Simulation summary

Formula  Space group  Functional  Remark  Energy of mixing from Sr2Pd4SnGe3 and Sr2Au4SnGe3 in the P-4m2 structure [meV/atom]
Sr₄Pd₃Au₅Sn₂Ge₆  Fmm2  SG4  doubtful: it includes the strain energy of another functional's geometry  2.400